Simulation summary

With PBEsol, we obtain for the (100) facet of ordered Ga0.6Al0.4Sb (Imm2, No. 44) (8.7 Å film) a calculated minimum vertical band gap of 0.567 eV. Measurements on Ga0.6Al0.4Sb (alloy, F-43m) find a band gap of 1.16 eV (300 K, cast ingot, p-type 8.6e17 to 2.8e18 cm-3, optical).

Calculations on the (001) facet of rubidium fluorosulfite (RbSO2F) (P2_1/m, No. 11) (20.4 Å film) with PBE+D3(BJ) yield a valence band maximum below the vacuum level of 6.3 eV.

With PBE, we obtain for magnesium-site antimony (next to 1 S and 3 Se) in Mg3SSeTe (P3m1, No. 156) (1 in 12) (remark: doubtful: the moment doesn't fit the electron count, so bands are partly filled on this k-mesh) a net spin magnetization integrated over the cell of 0.776 μ_B and a maximum local spin moment of 0.195 μ_B.

With PBE, we obtain for ZrCd2O4 (Fd-3m, No. 227) a unit-cell edge length a of 9.351 Å.